DFT results

We ran r2SCAN meta-GGA on P_C–F_i in 4H-silicon carbide in P6_3mc (4H polytype, charge 0, on the C site with 4 Si at 1.88 to 1.90 Å, atom: Si with 3 C at 1.87 to 1.90 Å, 1 F at 2.01 Å and 1 P at 2.18 Å, 2.0 Å from the defect) and found that its Bader charge of Si (ground state) is 2.69 e and its change in the Bader charge of Si (from the perfect crystal) is -0.04 e.